Computed values

## symmetric tilt boundary on the (11-27) plane of hcp titanium, rotation axis [1-100]
r2SCAN results
remark: this method missed its lab check; a lower structure may exist; may depend on the cell's size
grain boundary energy: 0.78 J/m2
excess volume divided by interface area, δV: 0.00 angstrom

## Σ51(117)[1-10] symmetric tilt GB in fcc Rh
PBEsol results
remark: the same calculation in r2SCAN missed its lab check
grain boundary energy: 1.575 J/m2

## the Σ51 (551)[1-10] symmetric tilt grain boundary in bcc W
RPBE results
remark: the same calculation in r2SCAN missed its lab check; may depend on the cell's size
grain boundary energy: 2.104 J/m2

## the asymmetric 67° grain boundary (-1 3 -1)/(-2 0 1) in C54 TiSi2, with a the shortest axis and c the longest
r2SCAN results
remark: not checked against measurements
grain boundary energy: 1.24 J/m2

## asymmetric 73° grain boundary (-1 0 4)/(2 0 1) in D022 Al3Ti
RPBE results
remark: not checked against measurements
grain boundary energy: 1.01 J/m2

## Σ37 (610)[001] symmetric tilt grain boundary in CsCl-type NiAl
r2SCAN results
remark: not checked against measurements
grain boundary energy: 1.091 J/m2
excess volume divided by interface area, δV: 0.29 angstrom

## Σ39 (111) twist grain boundary in fcc Al
PBEsol results
remark: the same calculation in r2SCAN missed its lab check
grain boundary energy: 0.246 J/m2

## Σ29 (520)[001] symmetric tilt grain boundary in CsCl-type RhAl
PBEsol results
remark: not checked against measurements
grain boundary energy: 1.604 J/m2

## Σ17 (530)[001] symmetric tilt GB of CsCl-type IrAl
PBEsol results
remark: not checked against measurements
grain boundary energy: 1.461 J/m2

## Σ13 (320)[001] symmetric tilt grain boundary in rock-salt TaC
RPBE results
remark: not checked against measurements
grain boundary energy: 1.973 J/m2

## Σ19 (116)[1-10] symmetric tilt grain boundary in CsCl-type RuAl
r2SCAN results
remark: not checked against measurements
grain boundary energy: 1.56 J/m2
excess volume divided by interface area, δV: 0.20 angstrom

## asymmetric 43.2° grain boundary (5 -8 4)/(-10 -2 1) (Σ35) in L12 Al3Lu
r2SCAN results
remark: not checked against measurements
grain boundary energy: 1.02 J/m2

## (112)[1-10] symmetric tilt grain boundary in C11b MoSi2
r2SCAN results
remark: not checked against measurements
grain boundary energy: 1.623 J/m2
excess volume divided by interface area, δV: 0.39 angstrom

## the Σ59 (7-13)[11-2] symmetric tilt grain boundary in fcc Ir
RPBE results
remark: the same calculation in r2SCAN missed its lab check
grain boundary energy: 1.744 J/m2

## the (323) twin boundary in C11b WSi2
r2SCAN results
remark: not checked against measurements
grain boundary energy: 1.658 J/m2
excess volume divided by interface area, δV: 0.19 angstrom

## Σ15 (5-12)[11-2] symmetric tilt grain boundary in fcc Ag
PBEsol results
remark: the same calculation in r2SCAN missed its lab check
grain boundary energy: 0.647 J/m2

## asymmetric 48.9° grain boundary (1 -4 0)/(-10 -2 7) (Σ51) in CsCl-type ScAl
PBEsol results
remark: not checked against measurements; a lower structure may exist; may depend on the cell's size
grain boundary energy: 0.78 J/m2

## Σ51 (772)[1-10] symmetric tilt grain boundary in bcc Mo
PBEsol results
remark: the same calculation in r2SCAN missed its lab check
grain boundary energy: 1.990 J/m2

## Σ11 (113)[1-10] symmetric tilt grain boundary in rock-salt ZrN
RPBE results
remark: not checked against measurements
grain boundary energy: 1.932 J/m2

## asymmetric 48.9° grain boundary (1 -4 0)/(-10 -2 7) (Σ51) in bcc Nb
r2SCAN results
remark: not checked against measurements; may depend on the cell's size
grain boundary energy: 1.22 J/m2

## Σ15 (5-12)[11-2] symmetric tilt grain boundary in rock-salt TiN
r2SCAN results
remark: not checked against measurements
grain boundary energy: 2.602 J/m2
excess volume divided by interface area, δV: 1.11 angstrom

## the (312) twin boundary in rutile SnO2
HSE06 results
remark: not checked against measurements; a lower structure may exist; may depend on the cell's size
grain boundary energy: 2.010 J/m2

## the Σ3 (77-5)/(-1 -1 11)[1-10] asymmetric tilt grain boundary in fcc Cu
r2SCAN results
remark: this method missed its lab check; may depend on the cell's size
grain boundary energy: 0.659 J/m2
excess volume divided by interface area, δV: 0.16 angstrom

## the asymmetric 24.2° tilt grain boundary about [0001], (8 -9 1 0)/(2 -1 -1 0) in hcp Ru
RPBE results
remark: not checked against measurements
grain boundary energy: 1.86 J/m2